Calculated properties

[PBEsol] ZnPb5Se6 (space group C2/m), on the lattice of CdPb5Se6: lowest optical-branch frequency at the BZ center (negative for an imaginary mode) = -65.52 1/cm
[HSEsol] NiAs-type NbS (space group P63/mmc): lowest optical-branch frequency at the BZ center (negative for an imaginary mode) = 157.9 1/cm